* diamond cubic silicon, N–vacancy pair, charge 0, spin 1/2, about Cs symmetry, nucleus: Si with 3 Si at 2.36 to 2.48 Å, 3.65 Å from the atom with the most spin, mean of 2 alike: r²SCAN on HSE06 geometries (remark: the isotropic part lacks core polarization) A_iso(²⁹Si) -47.5 MHz, axial component b of the ²⁹Si hyperfine tensor (A∥ = a + 2b) -2.50 MHz